First-principles data

r²SCAN+rVV10 run on amorphous-phase GeS2, one Cl2 molecule, at one cell's lowest site, centred 1.41 Å from the nearest atom of the undisturbed glass, closest contact Cl to S 2.76 Å, at rest (remark: a learned potential made the glass; for the intact gas, which may also react with the glass) finished: net molecular charge (Bader) = -0.16 e, guest molecule bond length = 2.057 angstrom, maximum atomic displacement of the glass = 3.02 angstrom, distortion energy of the glass matrix = 0.12 eV, residual strain energy after gas removal = 0.06 eV
r²SCAN+rVV10 run on amorphous-phase TiSi2O6, one Cl2 molecule, at one cell's lowest site, centred 2.89 Å from the nearest atom of the undisturbed glass, closest contact Cl to O 2.83 Å, at rest (remark: a learned potential made the glass; for the intact gas, which may also react with the glass) finished: net molecular charge (Bader) = 0.00 e, guest molecule bond length = 1.986 angstrom, maximum atomic displacement of the glass = 0.12 angstrom, distortion energy of the glass matrix = 0.04 eV
r²SCAN+rVV10 run on amorphous As2Se3, one CO molecule, at one cell's lowest site, centred 3.26 Å from the nearest atom of the undisturbed glass, closest contact O to Se 3.35 Å, at rest (remark: a learned potential made the glass) finished: net molecular charge (Bader) = -0.06 e, guest molecule bond length = 1.140 angstrom, maximum atomic displacement of the glass = 0.30 angstrom, distortion energy of the glass matrix = 0.03 eV
r²SCAN+rVV10 run on amorphous-phase GeO2, one H2 molecule, at one cell's bottleneck, in a ring of 9 Ge and 9 O atoms, centred 2 Å from the nearest atom of the undisturbed glass, closest contact H to O 2.09 Å, at the transition state (remark: a learned potential made the glass) finished: net molecular charge (Bader) = 0.01 e, guest molecule bond length = 0.746 angstrom, maximum atomic displacement of the glass = 0.43 angstrom, distortion energy of the glass matrix = 0.24 eV
r²SCAN+rVV10 run on amorphous-phase ZnSnO3, one H2O molecule, at one cell's lowest site, centred 1.4 Å from the nearest atom of the undisturbed glass, closest contact H to O 1.35 Å, at rest (remark: a learned potential made the glass; bonds of the glass change; for the intact gas, which may also react with the glass; the energy may include a settling of the glass) finished: net molecular charge (Bader) = -0.03 e, length of the molecule's longest bond = 1.053 angstrom, maximum atomic displacement of the glass = 1.44 angstrom, distortion energy of the glass matrix = 1.02 eV
r²SCAN+rVV10 run on non-crystalline SiOₓ of composition x = 1.75 (Si40O70 cell), one N2 molecule, at one cell's bottleneck, in a ring of 7 Si and 7 O atoms, centred 1.9 Å from the nearest atom of the undisturbed glass, closest contact N to O 2.51 Å, at the transition state (remark: the glass is a bond-switching model) finished: net molecular charge (Bader) = -0.02 e, guest molecule bond length = 1.112 angstrom, maximum atomic displacement of the glass = 0.92 angstrom, distortion energy of the glass matrix = 0.66 eV
r²SCAN+rVV10 run on amorphous-phase Na2Si2O5, one H2 molecule, at one cell's bottleneck, in a ring of 2 Na, 5 Si and 7 O atoms, centred 1.1 Å from the nearest atom of the undisturbed glass, closest contact H to O 2.15 Å, at the transition state (remark: a learned potential made the glass; bonds of the glass change; one of the path's saddles is unconfirmed, so the barrier may be too low) finished: net molecular charge (Bader) = -0.02 e, guest molecule bond length = 0.743 angstrom, maximum atomic displacement of the glass = 2.00 angstrom, distortion energy of the glass matrix = 0.20 eV, residual strain energy after gas removal = 0.10 eV
r²SCAN+rVV10 run on amorphous-phase GeSe2, one N2 molecule, at one cell's lowest site, centred 1.89 Å from the nearest atom of the undisturbed glass, closest contact N to Se 3.34 Å, at rest (remark: a learned potential made the glass; counted from a lower form of the glass) finished: net molecular charge (Bader) = -0.04 e, guest molecule bond length = 1.113 angstrom, maximum atomic displacement of the glass = 1.98 angstrom, distortion energy of the glass matrix = 0.02 eV
r²SCAN+rVV10 run on amorphous hydrogenated silicon-rich nitride (SiN:H) with 13 atomic percent hydrogen (simulation cell Si52N56H16), one NH3 molecule, at one cell's bottleneck, in a ring of 8 Si and 7 N atoms, centred 1.47 Å from the nearest atom of the undisturbed glass, closest contact H to H 1.57 Å, at the transition state (remark: the glass is a bond-switching model; for the intact gas, which may also react with the glass; one of the path's saddles is unconfirmed, so the barrier may be too low; a lower path may be missing) finished: net molecular charge (Bader) = -0.03 e, length of the molecule's longest bond = 1.014 angstrom, maximum atomic displacement of the glass = 0.73 angstrom, distortion energy of the glass matrix = 1.56 eV
r²SCAN+rVV10 run on BPSG with an atomic ratio B:P:Si = 3:2:14 (modeled as Si28B6P4O75), one Cl2 molecule, at one cell's bottleneck, in a ring of 8 Si, 1 B, 2 P and 11 O atoms, centred 1.82 Å from the nearest atom of the undisturbed glass, closest contact Cl to O 2.68 Å, at the transition state (remark: the glass is a bond-switching model) finished: net molecular charge (Bader) = 0.01 e, guest molecule bond length = 1.962 angstrom, maximum atomic displacement of the glass = 1.01 angstrom, distortion energy of the glass matrix = 0.78 eV
r²SCAN+rVV10 run on amorphous-phase HfAl2O5, one triplet O2 molecule, at one cell's bottleneck, in a ring of 3 Al, 1 Hf and 4 O atoms, centred 1.84 Å from the nearest atom of the undisturbed glass, closest contact O to O 2.11 Å, at the transition state (remark: a learned potential made the glass; bonds of the glass change; the search can miss sites where the gas takes an electron or reacts; for the intact gas, which may also react with the glass; the gas is partly an ion, which semilocal DFT favours; some of the gas's spin passes to the glass; another electronic state may be lower; a lower path may be missing) finished: net molecular charge (Bader) = -0.66 e, molecular spin population as a fraction of that of the isolated molecule = 0.63, guest molecule bond length = 1.340 angstrom, maximum atomic displacement of the glass = 0.80 angstrom, distortion energy of the glass matrix = 1.61 eV
r²SCAN+rVV10 run on amorphous-phase Y2Si2O7, one H2O molecule, at one cell's bottleneck, in a ring of 3 Y, 3 Si and 6 O atoms, centred 1.67 Å from the nearest atom of the undisturbed glass, closest contact H to O 1.72 Å, at the transition state (remark: a learned potential made the glass; for the intact gas, which may also react with the glass; a lower path may be missing) finished: net molecular charge (Bader) = -0.01 e, length of the molecule's longest bond = 0.983 angstrom, maximum atomic displacement of the glass = 0.69 angstrom, distortion energy of the glass matrix = 1.66 eV
r²SCAN+rVV10 run on Si30B8O72 glass (a borosilicate with cation ratio B:Si = 4:15), one N2 molecule, at one cell's lowest site, centred 3.16 Å from the nearest atom of the undisturbed glass, closest contact N to O 3.08 Å, at rest (remark: the glass is a bond-switching model) finished: net molecular charge (Bader) = -0.01 e, guest molecule bond length = 1.112 angstrom, maximum atomic displacement of the glass = 0.08 angstrom, distortion energy of the glass matrix = 0.00 eV
r²SCAN+rVV10 run on amorphous-phase LaAlO3, one H2 molecule, at one cell's lowest site, centred 2.44 Å from the nearest atom of the undisturbed glass, closest contact H to O 2.28 Å, at rest (remark: a learned potential made the glass; a structure isn't fully relaxed) finished: net molecular charge (Bader) = -0.03 e, guest molecule bond length = 0.752 angstrom, maximum atomic displacement of the glass = 0.11 angstrom, distortion energy of the glass matrix = 0.03 eV
r²SCAN+rVV10 run on amorphous-phase MgAl2O4, one triplet O2 molecule, at one cell's lowest site, centred 2.47 Å from the nearest atom of the undisturbed glass, closest contact O to Al 2.32 Å, at rest (remark: a learned potential made the glass; the search can miss sites where the gas takes an electron or reacts; the gas is partly an ion, which semilocal DFT favours) finished: net molecular charge (Bader) = -0.37 e, molecular spin population as a fraction of that of the isolated molecule = 0.85, guest molecule bond length = 1.254 angstrom, maximum atomic displacement of the glass = 0.31 angstrom, distortion energy of the glass matrix = 0.29 eV